DFT results

YMnO3 (yttrium manganite) (P6_3cm, no. 185) by r2SCAN0 => magnetic moment 0.27 Bohr magnetons per atom; vs measured: YMnO3 (hexagonal, P63cm): saturation moment per atom 0.04 μB (in a saturating field, average per Mn over oxygen-deficient strained film on Al2O3 with coexisting ferromagnetic and antiferromagnetic regions, SQUID magnetometry)